LAK on r²SCAN geometries predicts that a Ga atom (bonded to 4 O; 3.93 Å from the defect) at an O vacancy holding one H (charge -1; as H on metal; the missing O was bonded to 1 In and 2 Zn; nearest metals Zn at 1.9 Å, In at 2.2 Å, Zn at 2.4 Å, Ga at 3.0 Å and Zn at 3.5 Å) in amorphous InGaZnO₄ (remark: such values missed their lab check; a learned potential made the glass; metals trap two of the electrons, and in HSE06 such forms are almost never as stable as charge +1; the sign means little, as η is near 1) has a gallium-71 quadrupolar coupling C_Q of -7.2 MHz.